DFT results

Within rev-vdW-DF2, Cu(cyclo[CCH2CH2CHCHCH2CH2CH])(hfac) adsorbed on Al-terminated θ-CuAl2(001) (hfac: hexafluoroacetylacetonate) (remark: the surface itself rearranges) is found to have a shortest bond from adsorbate Cu to surface Al of 2.45 Å, a shortest bond from adsorbate C to surface Al of 2.02 Å, a shortest bond from adsorbate O to surface Al of 1.87 Å, a longest Cu-C bond length within the adsorbate of 2.28 Å, a longest C-C bond length within the adsorbate of 1.55 Å and a longest O-C bond length within the adsorbate of 1.47 Å.